r2SCAN gives monoclinic K3NaO6Rh2 [C2/m] a states at the Fermi level of 0.056 per eV per atom.